Simulation summary

| formula | symmetry | system | method | remark | formation energy [eV] |
|---|---|---|---|---|---|
| Ga1 Ir1 Y2 | P4/mmm | neutral missing Y atom (V$_{\mathrm{Y}}$), 32-atom cell, from the pure elements | r2SCAN | - | 2.68 |
| C1 Ge1 Si4 | Imm2 | neutral C antisite on the Si site (C$_{\mathrm{Si}}$) (next to 1 C), 30-atom cell, from the pure elements | rev-vdW-DF2 | doubtful: it includes the strain energy of another functional's geometry | 1.27 |